First-principles data

* Be$_{2}$SiCN$_{4}$ [I2$_{1}$2$_{1}$2$_{1}$, orthorhombic]: DFT (r2SCAN) (remark: doubtful: the cell and its end members may not have kept one structure) ΔH$_{mix}$ relative to BeCN$_{2}$ (I$\bar{4}$2d) and BeSiN$_{2}$ (I$\bar{4}$2d) 197.9 meV/atom